PBE+D3(BJ) run on MgSn₅O₆ (space group Pmm2), two-dimensional (2D) nanosheet, 1 layer (remark: doubtful) finished: valence band maximum below the vacuum level = 4.97 eV
PBE0@PBE run on wurtzite magnesium telluride (space group P6₃mc), (11-20)-oriented surface, 6.8 Å film finished: calculated energy band gap = 4.16 eV [expt.: bulk MgTe (β, wurtzite, P63mc): band gap 3.49 eV (direct)]
vdW-DF-cx run on CoPt, (11-20) film, about 8 Å thick ({110} on the underlying cubic axes) finished: electronic density of states near the Fermi level (within about 0.2 eV) = 1.267 states/eV per atom, near-EF spin polarization = -64.47 %, maximum spin magnetic moment on a single atom = 1.983 μ_B
r²SCAN run on HfSnGe₂Si₂N₈ (space group P1) (remark: doubtful: it includes the strain energy of another functional's geometry) finished: ΔH_mix relative to SnGeSiN₄ (Cc) and HfGeSiN₄ (Cc) = 19.71 meV per atom
PET-OMAD-S (machine-learned potential) run on Cs₂BrCl (space group Fm-3m) finished: V/N = 35.9 A^3/atom
LDA run on WMoS₃Se (space group P3m1), P_Se, 1 in 4 finished: calculated maximum gap around the Fermi energy = 0.577 eV, calculated energy gap between occupied and unoccupied states = 0.000 eV
LDA run on WMo₂ (space group P-3m1), (0001)-oriented surface, 13.6 Å film finished: electronic density of states near the Fermi level (within about 0.2 eV) = 0.817 states/eV per atom
PBE run on zincblende zinc(II) sulfide, (110)-oriented surface, 3.9 Å film finished: surface energy σ = 0.31 J m⁻²
PBE run on Lu2TaNbO8 (space group P2), Br substituting for O (site 1 of 4), 1 in 16 finished: net μ_spin per cell = 1 μ_B, maximum spin magnetic moment on a single atom = 0.368 μ_B
r²SCAN+rVV10 run on LaPd₂Sb₂ (space group P4/nmm), (100)-oriented surface, 4.6 Å film finished: electronic density of states near the Fermi level (within about 0.2 eV) = 0.517 states/eV per atom
PBE run on trigonal tellurium (space group P3₁21), (10-11)-oriented surface, 5.3 Å film finished: workfunction = 5.04 eV [expt.: Te (hexagonal, P3121): work function 4.95 eV]
PBE run on BaZrAl₄Si₃Ge (space group Pm) finished: calculated density = 3.848 g/cc, average distance from each atom to its closest neighbor = 2.586 Å, unit-cell parameter a = 6.955 Å, lattice parameter b = 4.196 Å, unit cell dimension c = 7.295 Å, angle between the a and c axes of the conventional cell = 90.42 degrees